Calculated properties

[PET-OMat-S (machine-learned potential)] Pb2TiMnO6 (P4/mmm): average volume per atom = 12.2 Å3/atom
[EAM (force field)] rhombohedral Al10 Cu1 Ta1 (#148), -2% axial strain in the [0001] direction (remark: doubtful: it relaxed to a cell whose proportions differ from the given one's by over 8%): average volume per atom = 16.3 Å3/atom